Pb₂SnS₂Te (space group P3̄m1, No. 164) (at 2 GPa) was studied in MACE-MPA-0 (machine-learned potential), where its mean atomic volume equals 27.9 A^3/atom. LaLuAg2Cu2Zn6 (space group Imm2) was studied in DFT-HSE06, where its mean atomic volume equals 17.9 A^3/atom.